Simulation summary

the reaction Rh(C2H4)2(acac)* → Rh(C2H4)(acac)* + C2H4* on Rh(100) (acac: acetylacetonate) was studied in RPBE//rev-vdW-DF2 (remark: DFT didn't follow the whole path), where its activation energy from the adsorbed reactant equals 0.14 eV and its transition-state energy referenced to the vapour-phase reactant equals 0.06 eV.
Within binary-encounter-Bethe (BEB) theory on G0W0 levels//ωB97X-D3(BJ), gaseous PH2I (name: iodophosphine) (remark: not checked against measurements) is found to have a total ionization cross section at an incident electron energy of 70 eV of 10.1 Å², a total ionization cross section at an incident electron energy of 100 eV of 9.21 Å², a total ionization cross section at an incident electron energy of 200 eV of 6.65 Å², a total ionization cross section at an incident electron energy of 500 eV of 3.63 Å² and a total ionization cross section at an incident electron energy of 1000 eV of 2.13 Å².
gaseous SeHBr (name: bromohydridoselenium) was studied in binary-encounter-Bethe (BEB) theory on G0W0 levels//ωB97X-D3(BJ) (remark: this method missed its lab check), where its maximum of the total ionization cross section σ_ion(E) for electron collisions equals 9.23 Å².
Within DFT-r2SCAN, Cl trapped at a vacancy of N in Ti2AlN (P63/mmc) (Cl next to 6 Ti) (remark: not checked against measurements) is found to have a binding energy of interstitial chlorine to the vacancy excluding ZPE (positive for attraction) of 2.46 eV and a vacancy trapping energy of interstitial chlorine with zero-point correction (positive when trapping is favorable) of 2.44 eV.